Calculations on the reaction O-H* + HfCl4 → O-HfCl3* + HCl on hydroxylated monoclinic HfO₂(-111) slab with a terminal OH density of 2.3 nm⁻² and a bridging OH density of 2.3 nm⁻² (1.31 nm² cell) with r2SCAN+rVV10 (remark: not checked against measurements) yield a ΔE, separated reactants → adsorbed products of -2.49 eV, an E(separated products) − E(separated reactants) of -1.77 eV and a product desorption energy of 0.72 eV.
Calculations on an O atom (bonded to 4 In; 3.67 Å from the defect) at interstitial H (charge -1; as a hydroxyl; nearest metals Zn at 2.4 Å, Zn at 2.5 Å, In at 2.5 Å, Zn at 2.5 Å and In at 2.9 Å) in amorphous InGaZnO_x (In/Ga/Zn molar ratio 5/1/6) with LAK on r2SCAN geometries (remark: such values missed their lab check; a learned potential made the glass; metals trap two of the electrons, and in HSE06 such forms are almost never as stable as charge +1; includes a lasting rearrangement of the glass) yield a ¹⁷O quadrupole coupling C_Q (eQV_zz/h) of -1.87 MHz.
Calculations on gaseous TiCpBr (name: bromo(cyclopentadienyl)titanium) with ωB97M-V//ωB97X-D3(BJ) (remark: not checked against measurements) yield a vertical ionization energy of 6.94 eV, an IP_ad of 6.86 eV and an EA (vertical) of 0.45 eV.
Calculations on interstitial Li (Liᵢ) diffusion in CaF₂ (Fm-3m) (path: the lowest for long-range travel, charge +1) with GGA-PBEsol (remark: not checked against measurements) yield a minimum eigenvalue of ΔPij = Pij(saddle) − ⟨Pij(ground state)⟩, averaged over orientations, P being the elastic dipole tensor (positive for expansion) of 1.9 eV, a middle eigenvalue of ΔP = P_saddle − ⟨P_ground state⟩, with ⟨ ⟩ the average over orientations (positive for lattice expansion) of 4.1 eV and a largest eigenvalue of ΔPij = Pij(saddle) − ⟨Pij(ground state)⟩ averaged over orientations (positive for lattice expansion) of 10.3 eV.